Computed values

At the DD-r2SCAN level, a vanadium-on-aluminum substitution in α-Al2O3 (in its lowest form at each charge) (remark: not checked against measurements) shows a trace of the relaxation volume tensor for q = -1, E_F at the VBM of 7.4 Å³ and a relaxation volume at charge -1, Fermi level at the bottom of the conduction band of -0.6 Å³. At the HSE06 level, the vacancy–vacancy complex (V_Te–V_Te) in zinc-blende ZnTe (in its lowest form at each charge) (remark: not checked against measurements) shows a trace of the relaxation volume tensor for q = +2, E_F at the VBM of 23.3 Å³, a relaxation volume at charge +2, Fermi level at the bottom of the conduction band of 58.3 Å³, a lower bound over defect orientations of the formation energy change per unit tensile biaxial strain in the (001) plane, charge +2, Fermi level at VBM of -64 meV/%, a (dE_f/dε_∥)_max over orientations, (001) biaxial strain, tension positive, q = +2, E_F = E_VBM of -63 meV/%, a strain derivative of the defect formation energy for uniaxial stress along [110] (tensile strain positive), charge state +2, E_F at the VBM, minimum over defect orientations of -52 meV/% and a maximum strain derivative of the defect formation energy over orientations, uniaxial tension along [110], charge state +2, Fermi level at the VBM of -10 meV/%. At the PBEsol level, the vacancy–sulfur complex (V_Si–S_Si) in 3C-SiC (space group F-43m) (in the lowest form on its migration path) (remark: not checked against measurements) shows a trace of the relaxation volume tensor for q = +1, E_F at the VBM of -9.6 Å³ and a relaxation volume at charge +1, Fermi level at the bottom of the conduction band of -10.3 Å³. At the HSE06 level, Mg on Cu's site next to a vacancy of O in Cu2O (space group Pn-3m) (in its lowest form at each charge) (remark: not checked against measurements) shows a trace of the relaxation volume tensor for q = -1, E_F at the VBM of -24.7 Å³, a relaxation volume at charge -1, Fermi level at the bottom of the conduction band of -28.6 Å³, a lower bound over defect orientations of the formation energy change per unit tensile biaxial strain in the (001) plane, charge -1, Fermi level at VBM of -38 meV/%, a (dE_f/dε_∥)_max over orientations, (001) biaxial strain, tension positive, q = -1, E_F = E_VBM of 107 meV/%, a strain derivative of the defect formation energy for uniaxial stress along [110] (tensile strain positive), charge state -1, E_F at the VBM, minimum over defect orientations of -51 meV/% and a maximum strain derivative of the defect formation energy over orientations, uniaxial tension along [110], charge state -1, Fermi level at the VBM of 81 meV/%. According to r²SCAN, the silicon–scandium complex (Si_Hf–Sc_Hf) in HfO2 (space group Pca21) (in its lowest form at each charge) (remark: not checked against measurements) has a trace of the relaxation volume tensor for q = -1, E_F at the VBM of -1.8 Å³, a relaxation volume at charge -1, Fermi level at the bottom of the conduction band of -3.5 Å³, a dΔE_f/dε for (001) in-plane biaxial strain (positive in tension), q = -1, ε_F = 0 at the VBM of 58 meV/% and a dE^f/dε under [100] uniaxial tension, charge state -1, E_F = E_V of 27 meV/%. At the DD-r2SCAN level, the sodium–gold complex (Na_i–Au_Si) in diamond cubic Si (space group Fd-3m) (in its lowest form at each charge) (remark: the spin is unsure) shows a trace of the relaxation volume tensor for q = +1, E_F at the VBM of 16.8 Å³, a relaxation volume at charge +1, Fermi level at the bottom of the conduction band of 14.1 Å³, a lower bound over defect orientations of the formation energy change per unit tensile biaxial strain in the (001) plane, charge +1, Fermi level at VBM of -248 meV/%, a (dE_f/dε_∥)_max over orientations, (001) biaxial strain, tension positive, q = +1, E_F = E_VBM of -73 meV/%, a strain derivative of the defect formation energy for uniaxial stress along [110] (tensile strain positive), charge state +1, E_F at the VBM, minimum over defect orientations of -150 meV/% and a maximum strain derivative of the defect formation energy over orientations, uniaxial tension along [110], charge state +1, Fermi level at the VBM of -34 meV/%. According to HSE06, As on Ge's site next to a vacancy of Ge in diamond-cubic Ge (space group Fd-3m) (in its lowest form at each charge) has a trace of the relaxation volume tensor for q = -2, E_F at the VBM of -16.9 Å³, a relaxation volume at charge -2, Fermi level at the bottom of the conduction band of -33.2 Å³, a lower bound over defect orientations of the formation energy change per unit tensile biaxial strain in the (001) plane, charge -2, Fermi level at VBM of 78 meV/%, a (dE_f/dε_∥)_max over orientations, (001) biaxial strain, tension positive, q = -2, E_F = E_VBM of 142 meV/%, a strain derivative of the defect formation energy for uniaxial stress along [110] (tensile strain positive), charge state -2, E_F at the VBM, minimum over defect orientations of 17 meV/% and a maximum strain derivative of the defect formation energy over orientations, uniaxial tension along [110], charge state -2, Fermi level at the VBM of 122 meV/%.